DFT results

formula	space group	case	theory	shortest bond length of N at the dislocation core in the +1 charge state [Å]	Löwdin Q(N), core site, charge state +1 [e]	local magnetic moment of N at the dislocation core, charge state +1 (Hirshfeld partitioning) [μB]	lowest-energy site to core center distance (q = +1) [Å]	excess Voronoi cell volume in the defect-free core at its preferred segregation site (charge state +1) [%]
cubic SiC	No. 216	substitutional N on the Si site at the C-core 90° Shockley partial, Burgers vector 1/6⟨112⟩, line along ⟨110⟩, glide plane (111), core structure: glide set, with the double-period reconstruction, one defect per 12.3 Å of line	r2SCAN meta-GGA	1.38	-0.61	0.03	0.1	5.1